First-principles data

We ran G0W0@ωB97X-D3(BJ)//ωB97X-D3(BJ) on gaseous Fe(OAc)3 (name: tris(acetato)iron) (remark: not checked against measurements) and found that its ionisation energy of occupied level 25, counted from the highest, degenerate levels grouped is 24.4 eV, its ionisation energy of occupied level 26, counted from the highest, degenerate levels grouped is 30.3 eV and its ionisation energy of occupied level 27, counted from the highest, degenerate levels grouped is 33.6 eV.
When gaseous Co(EtCp)(OH) (name: (ethylcyclopentadienyl)(hydroxo)cobalt) is calculated with G0W0@ωB97X-D3(BJ)//ωB97X-D3(BJ) (remark: not checked against measurements), the ionisation energy of occupied level 25, counted from the highest, degenerate levels grouped is 14.8 eV, the ionisation energy of occupied level 26, counted from the highest, degenerate levels grouped is 14.8 eV, the ionisation energy of occupied level 27, counted from the highest, degenerate levels grouped is 15.5 eV, the ionisation energy of occupied level 28, counted from the highest, degenerate levels grouped is 15.6 eV, the ionisation energy of occupied level 29, counted from the highest, degenerate levels grouped is 15.7 eV and the ionisation energy of occupied level 30, counted from the highest, degenerate levels grouped is 17.0 eV.